Simulation summary

TiCuAl4 (I4/mmm); RPBE; calculated band gap E_g: 0.00 eV